substrate-free film of 10 cation planes cut parallel to (110) from a halite-type MgO crystal (Fm-3m), 2 by 2 cell, each surface having taken up 3 H2O for every 50 Å²; r2SCAN+rVV10 (remark: not checked against measurements); energy relative to the bulk rock salt (Fm-3m) phase and free H2O at 0 K 46.6 meV per cation